First-principles data

Crystal  Case  Functional  Remark  Ga 2p3/2 BE shift from the substrate signal [eV]
a-InGaZnO₄ (6.9 OH/nm²)  Ga atom (in CH4GaO; bonded to C and O, and to 2 O of the surface) of the adsorbed product of the step O-GaMe2* + H2O → O-GaMe(OH)* + CH4 (earlier: GaMe3 binds at O-H and loses Me as CH4), coverage 0.86 per nm²  HSE06 ΔSCF on r2SCAN+rVV10 geometries  its lab check passed, but had no case like this; one small patch, and a learned potential made the glass; the surface is metastable, as it has a lower form; the product may have lower forms  0.71
pristine GaN (101̄0) facet  surface Ga atom (bonded to 3 N, and to N of the adsorbate; 0.1 Å above the adsorbate-free surface's top heavy atom) beside the adsorbed product of the step SiMe3(NMe2) → SiMe3* + NMe2*, coverage 1.01 per nm²  PBEsol ΔSCF on r2SCAN+rVV10 geometries  its lab check passed, but had no case like this; the product may have lower forms  0.14